Computed values

compound; space group; system; method; remark; result
TiC; Fm-3m; Mn on Ti's site; RPBE on r²SCAN geometries; not checked against measurements; heat of solution of manganese (references: bulk Mn and bulk Ti) 2.42 eV
tungsten (W); #229; C at an interstitial site, preferred site, C with 6 W nearest neighbors, CH4 as C source and H2 as by-product; PBEsol on rescaled r²SCAN geometries; the same calculation in r2SCAN missed its lab check on heats of solution; "heat of solution without zero-point correction 3.29 eV; heat of solution with the ZPE correction calculated in r2SCAN 2.76 eV"
silver interstitial in amorphous W4N; -; optimized from starting points in the largest free-volume pockets, avg. over sites; PBEsol on r²SCAN geometries; "not checked against measurements; a learned potential made the glass; the glass settled further at some sites"; insertion energy relative to bulk Ag 1.59 eV
amorphous SiOCN with 11% H and one added Ru atom; -; q = -1 e, Fermi level in mid-gap, arithmetic mean over the global-minimum sites of the cells; r²SCAN+rVV10 on r²SCAN geometries; "not checked against measurements; the glass is a bond-switching model"; "insertion energy relative to bulk Ru 3.43 eV; formation energy with μ_Ru set to the energy of an isolated Ru atom -3.24 eV"